Simulation summary

crystal & symmetry & functional & electron momentum relaxation time [fs] & μ$_e$ (best axis, full e–ph matrix elements) [cm²/Vs] & abs(S) at n$_e$ = 10¹⁸ cm⁻³ (same model) [μV/K] & electron density-of-states effective mass (HSE06) [m₀] & weighted electron mobility μ(m*$_{DOS}$/m$_e$)^(3/2) [cm²/Vs] \\
\hline
Pr(SH)2Br & P21/m & PBEsol, with HSE06's band energies & 13 & 39 & 420 & 0.69 & 18 \\